Within BEEF-vdW on rescaled rev-vdW-DF2 geometries, Sb in place of one Al atom 5.4 Å below the Al-terminated Al3Ti(110) surface (remark: the same calculation in rev-vdW-DF2 missed its lab check on pure metals) is found to have a substitution energy (Sb taken from gaseous SbH3 minus 3/2 H2, Al returned to solid Al) of -0.91 eV. cleavage of the Rh(PF₃)₂–H bond in gas-phase RhH(PF₃)₂ was studied in ωB97M-V//ωB97X-D3(BJ) (remark: not checked against measurements), where its bond dissociation energy at 0 K equals 2.79 eV. An O atom (in C4H10AlO; bonded to C and Al) of reacted AlMe2(OiPr) (split into C4H10AlFO (with F from the slab, on F) and CH3 (on Si)) on β-Si3N4(0001) with 6.0 F and 6.0 NH per nm² (coverage = 0.67/nm2) was studied in PBEsol ΔSCF on r2SCAN+rVV10 geometries (remark: not checked against measurements; other products may be lower), where its core-level O 1s binding-energy shift (relative to O bonded to C and Al in gaseous AlMe2(OiPr)) equals -0.78 eV. The reaction SiH4(g) + Cl* → H* + SiH3Cl(g) (exchange with a surface group; the two bonds swap partners) at a surface Si atom on Cl-covered Si(001)-2×1, with one Ge atom just under the site (2.36 nm² cell) was studied in HSE06-D3(BJ)//r2SCAN+rVV10 (remark: not checked against measurements; includes a rearrangement after desorption), where its overall barrier (largest rise from any state to a later one, desorption included) equals 1.55 eV. 1/2[101̄](111) slip in AlTi (P4/mmm) was studied in r²SCAN, where its slip vector length equals 2.843 Å. a substrate-free HfO₂ film 4 cation layers thick, cut parallel to the (010) plane of the non-polar Pbcn crystal (bare slab, Miller indices for a 4.9 × 5.7 × 5.2 Å cell) was studied in r2SCAN+rVV10 (remark: not checked against measurements), where its surface energy (mean of both faces) equals 1.7 J/m2, its energy relative to the bulk monoclinic (P21/c) phase equals 812.4 meV per cation, its energy of the crystal that it was cut from relative to the bulk monoclinic (P21/c) phase equals 120.4 meV per cation and its magnitude of the difference between its faces' vacuum levels equals 0.00 eV. gaseous MoO2(SiBr(OSiH3)2)Br was studied in ωB97X-D3(BJ) (remark: a species has a lower, rearranged form), where its dipole moment equals 1.41 D. An O atom (bonded to C and Ta; one of 5 alike) of intact adsorbed Ta(OEt)5 on α-cristobalite SiO₂(101) slab with single (Q3) silanols at a coverage of 4.9 nm⁻² (coverage = 0.61/nm2) was studied in HSE06 ΔSCF on r2SCAN+rVV10 geometries (remark: its lab check passed, but had no case like this), where its core-level O 1s binding energy (from the vacuum level of the adsorbate-free surface, calibrated to one measured line) equals 536.49 eV and its core-level O 1s binding-energy shift (relative to the substrate's own line) equals -1.46 eV. The reaction Si-O + HF → Si-F + H-O of one molecule with one Si-O bond in non-crystalline SiOCN with 11 atom % H (represented by Si₄₀O₄₀N₁₈C₁₀H₁₄) (one typical site, d(Si–O) = 1.63 Å, ∠Si–O–Si = 126°, attacked Si coordination 2 O + 1 N + 1 C, leaving O coordination 2 Si) was studied in r2SCAN+rVV10 (remark: not checked against measurements; the glass is a bond-switching model), where its energy of the molecule beside the bond before it reacts (relative to the free gas and the empty glass) equals -0.78 eV. the reactant complex of the gas-phase oxygen transfer RhCp + N2O → RhOCp + N2 (triplet spin state) was studied in PBE0-D3(BJ)//ωB97X-D3(BJ) (remark: not checked against measurements), where its enthalpy at 298 K relative to the separated reactants equals -80.9 kJ/mol. Within ωB97M-V with measured sublimation enthalpies, the reaction IrCl(CO)3(g) + 1/2 SiH(CH3)3(g) → Ir(s) + 1/2 SiCl(CH3)3(g) + 3 CO(g) + 1/2 HCl(g) (remark: this method missed its lab check) is found to have a reaction enthalpy at 298 K of 0.51 eV. Within rev-vdW-DF2, an ordered monolayer of the carboxylic acid C19H38O2 (R-COOH → RCOO* + ½ H2, R = octadecyl) on pristine Ta(110) (3.72 molecules/nm², 2 per cell) (remark: not checked against measurements; a carboxylate has bent over, and binds through its carbon too) is found to have a reaction energy per molecule (from the uncoated surface and the gas, negative if favourable) of -4.25 eV and a reaction energy per area (from the uncoated surface and the gas, negative if favourable) of -15.8 eV/nm².